Simulation summary

SrLaFeTiO$_6$ (space group F$\bar{4}$3m), uniaxial [111] strain of +1.5%, laterally clamped by LAK -> magnetization M 0.25 μ_B/atom